First-principles data

## C8H14ClGaN6S2 (space group P-1), H vacancy, chemical potentials from equilibrium with the compound's decomposition products, position 2i, (x, y, z) = (0.22, 0.23, 0.76)
r2SCAN+rVV10 with HSE06 band edges results
formation energy in the +1 charge state with the Fermi level at the valence band maximum: 0.70 eV
formation energy in the 0 charge state with the Fermi level at the valence band maximum: 0.83 eV
formation energy in the -1 charge state with the Fermi level at the valence band maximum: 2.71 eV

## In3O4P (space group P6_3), N replacing O, 2b site (1/3, 2/3, 0.19), under the growth conditions most favorable for the defect
r2SCAN with HSE06 band edges results
formation energy in the 0 charge state with the Fermi level at the valence band maximum: 1.18 eV
formation energy in the -1 charge state with the Fermi level at the valence band maximum: 1.21 eV

## SrMgZnF6 (space group P-31c), O on F's site, in the growth that favours it most
r2SCAN with HSE06 band edges results
formation energy in the +1 charge state with the Fermi level at the valence band maximum: 0.68 eV
formation energy in the 0 charge state with the Fermi level at the valence band maximum: 2.05 eV
formation energy in the -1 charge state with the Fermi level at the valence band maximum: 6.00 eV

## beta-PbO (space group Pbcm), Sr on Pb's site, in the growth that favours it most
r2SCAN+rVV10 with HSE06 band edges results
formation energy in the 0 charge state with the Fermi level at the valence band maximum: 0.48 eV
formation energy in the -1 charge state with the Fermi level at the valence band maximum: 3.96 eV
formation energy in the -2 charge state with the Fermi level at the valence band maximum: 7.00 eV